Simulation summary

α-Al₂O₃ (0001) (hydroxylated, bridging OH: 15.3 nm⁻²), Cl atom (in Cl2Si; bonded to Si; accepting an H bond from O; Cl-Si 2.23 Å) of the adsorbed product of the step O-H* + O-SiCl3* → (O)2SiCl2* + HCl (earlier: SiCl4 binds at O-H and loses Cl as HCl), surface concentration Γ = 0.73 nm⁻² / r²SCAN on r²SCAN+rVV10 geometries (remark: the product may have lower forms) / Bader charge of Cl (ground state) -0.76 e / Bader charge of Cl (with the core hole, counting its charge) 0.01 e / adsorbate's gain of Bader electrons with the core hole (which overstates the charge transfer) 0.19
clean rutile TiO₂(110), Cl atom (in Cl3Ti; bonded to Ti) of the adsorbed product of the step TiCl4 → TiCl3* + Cl*, surface concentration Γ = 0.87 nm⁻² / r²SCAN on r²SCAN+rVV10 geometries (remark: the product may have lower forms) / Bader charge of Cl (ground state) -0.48 e / Bader charge of Cl (with the core hole, counting its charge) 0.13 e / adsorbate's gain of Bader electrons with the core hole (which overstates the charge transfer) 0.36
pristine iridium (111) substrate, Cl atom (bonded to 3 Ir of the surface) of the adsorbed product of the step WCl5 → WCl4* + Cl*, surface concentration Γ = 0.98 nm⁻² / r²SCAN on r²SCAN+rVV10 geometries (remark: the product may have lower forms) / Bader charge of Cl (ground state) -0.35 e / Bader charge of Cl (with the core hole, counting its charge) 0.02 e / adsorbate's gain of Bader electrons with the core hole (which overstates the charge transfer) 0.70
(1̄11)-oriented monoclinic ZrO₂ after surface hydroxylation (4.5 × 10¹⁴ OH/cm² in bridging sites), Cl atom (bonded to Cl, and to Zr of the surface; accepting an H bond from O) of intact adsorbed Cl2, surface concentration Γ = 0.75 nm⁻² / r²SCAN on r²SCAN+rVV10 geometries (remark: at best metastable, as a reacted form is lower; a bond of the surface opens; less sure, as electrons probably drifted into a level that the hole pulls down) / Bader charge of Cl (with the core hole, counting its charge) 0.11 e / adsorbate's gain of Bader electrons with the core hole (which overstates the charge transfer) 0.39